Simulation summary

compound, system, method, remark, intensity-weighted centroid of the harmonic frequencies [cm⁻¹]
alpha-cristobalite SiO2 (101) surface carrying 4.9 × 10¹⁴ single silanols/cm², "band of the antisymmetric deformation of CH3 bonded to N (11 modes per cell) at the reacting site after the step Mg-O-H* + Hf(NMe2)4 → Mg-O-Hf(NMe2)3* + HNMe2 (earlier: MgCp2 binds at O-H and loses Cp as CpH, then H2O replaces the grafted group's Cp with OH, releasing CpH), supercell cross-section 1.6 nm²", rev-vdW-DF2, such values missed their lab check in r2SCAN+rVV10; the product may have lower forms, 1438